Computed values

crystal & space group & system & method & static dielectric constant κ \\
\hline
KNaTiF6 & P312 & +3% biaxial strain in the (10-10) plane, other dimensions held & r²SCAN & 5.7 \\